Simulation summary

Calculations on a neutral missing Al atom (4-fold site) in Al$_{4}$Ba (space group #139) (Ba-rich environment, 25 atoms per supercell) with PET-MAD-S 1.6 (machine-learned potential) yield a formation energy E$_{f}$ of 0.94 eV.
Calculations on a neutral Zn vacancy in ZnCd3S4 (space group P-43m) (32-atom cell, from the pure elements) with DFT (r2SCAN) yield a formation energy E$_{f}$ of 4.81 eV.
With DFT (PBE), we obtain for a neutral missing N atom (site 4 of 4) in ordered In$_{0.25}$Ga$_{0.75}$N (space group #6) (32-atom supercell, referenced to the pure elements) a formation energy E$_{f}$ of 1.90 eV.
With r2SCAN+rVV10, we obtain for a neutral missing S atom (site 4 of 4) in Mo$_{2}$NbS$_{8}$W (space group #25) (24-atom supercell, referenced to the pure elements) (remark: doubtful: it includes the strain energy of another functional's geometry) a formation energy E$_{f}$ of 3.19 eV.
With DFT (PBE), we obtain for a neutral missing Al atom (next to 6 Al and 6 Cu) in AlCu (space group #2) (Al-rich environment, 30 atoms per supercell) a formation energy E$_{f}$ of 0.99 eV.
Calculations on a neutral missing C atom (site 1 of 5) in C$_{5}$HfNb$_{2}$Ta$_{2}$ (space group #8) (30-atom supercell, referenced to the pure elements) with DFT (PBEsol) yield a formation energy E$_{f}$ of 0.56 eV.
With PET-OMat-S (machine-learned potential), we obtain for a neutral missing Si atom (site 3 of 3) in ordered Ge$_{0.7}$Si$_{0.3}$ (space group #160) (Ge-rich environment, 30 atoms per supercell) a formation energy E$_{f}$ of 2.55 eV.
Calculations on a neutral O vacancy (next to 2 Al and 1 Si) in Ga2Al2SiO8 (space group C2/m) (26-atom cell, from the pure elements) with SevenNet-l3i5 (machine-learned potential) yield a formation energy E$_{f}$ of 6.87 eV.
Calculations on a neutral missing S atom in ordered ZnS$_{0.5}$Se$_{0.5}$ (space group #160) (28-atom supercell, referenced to the pure elements) with PBE+D4 (remark: doubtful: it includes the strain energy of another functional's geometry) yield a formation energy E$_{f}$ of 3.79 eV.
Calculations on a neutral native Zr interstitial in ordered Hf$_{0.75}$Zr$_{0.25}$O$_{2}$ (space group #115) (48-atom supercell, referenced to the pure elements) with PET-OMat-S+D3(BJ) (machine-learned potential) yield a formation energy E$_{f}$ of 3.46 eV.
Calculations on a neutral O interstitial defect in Al$_{2}$GaInN$_{4}$ (space group #6) (32-atom supercell, referenced to the pure elements) with DFT (PBE) yield a formation energy E$_{f}$ of 0.36 eV.
Calculations on a neutral missing Ge atom (site 5 of 9) in ordered Ge$_{0.9}$Si$_{0.1}$ (space group #160) (Si-rich environment, 30 atoms per supercell) with PET-MAD-S 1.6 (machine-learned potential) yield a formation energy E$_{f}$ of 2.61 eV.